* Sr₂Zn₂O₂SeS (P3m1, #156), La_{Sr} defect, Wyckoff site 1a, (x, y, z) = (0, 0, 0), atomic chemical potentials minimizing the defect formation energy: r2SCAN with HSE06 band edges formation energy with Fermi level in mid gap -0.28 eV
* CaAl₂O(BO₃)₂ (R3̄c, #167), La_{Ca} defect, in the growth regime where the defect forms most readily: r2SCAN with HSE06 band edges formation energy with Fermi level in mid gap 0.15 eV
* rhombohedral BiI₃ (R3̄, #148), Ni_{Bi} defect, in equilibrium with the host's decomposition products: r2SCAN+rVV10 with HSE06 band edges formation energy with Fermi level in mid gap 1.12 eV
* ZnInGaO₄ (R3m, #160), N_{O} defect, Wyckoff site 3a, (x, y, z) = (0, 0, 0.1), atomic chemical potentials minimizing the defect formation energy: r2SCAN with HSE06 band edges formation energy with Fermi level in mid gap 2.06 eV
* AgMgGaSe₃ (Cm, #8), Al_{Mg} defect, in the growth regime where the defect forms most readily: r2SCAN+rVV10 with HSE06 band edges formation energy with Fermi level in mid gap 0.22 eV
* Hf₂ON₂ (P1, #1), Oᵢ defect, in the growth regime where the defect forms most readily: r2SCAN with HSE06 band edges formation energy with Fermi level in mid gap 2.05 eV
* ordered AgGa₀.₅Al₀.₅Te₂ (I4̄, #82), Ag_{Ga} defect, in the growth regime where the defect forms most readily: r2SCAN+rVV10 with HSE06 band edges (remark: further charges may be stable) formation energy with Fermi level in mid gap 0.53 eV
* Ca₅Si₂N₆ (C2/m, #12), P_{Si} defect, 4i, frac. coords. 0.35 0 0.93, growth conditions minimizing the defect's E_form: r2SCAN with HSE06 band edges (remark: further charges may be stable) formation energy with Fermi level in mid gap 0.30 eV
* K₂SrP₄O₁₂ (I4̄, #82), Vac_{O} defect, Wyckoff position 8g (0.19, 0.75, 0.34), chemical potential limit giving the lowest defect formation energy: r2SCAN with HSE06 band edges (remark: further charges may be stable) formation energy with Fermi level in mid gap 1.11 eV
* LiGaSi₂O₆ clinopyroxene (C2/c, #15), P_{Si} defect, in the growth regime where the defect forms most readily: r2SCAN with HSE06 band edges (remark: The perfect crystal gains by a distortion that a defect or a carrier set off in another calculation, so it is probably unstable at 0 K, and these numbers are for the undistorted form) formation energy with Fermi level in mid gap 0.14 eV
* δ-GeS₂, Al_{Ge} defect, in the growth regime where the defect forms most readily: r2SCAN+rVV10 with HSE06 band edges (remark: further charges may be stable) formation energy with Fermi level in mid gap 0.41 eV
* Bi2Se3 (C2/m), Se vacancy, site 4i at 0.43 0 0.14, in the growth that favours it most: r2SCAN+rVV10 with HSE06 band edges (remark: further charges may be stable) formation energy with Fermi level in mid gap 0.52 eV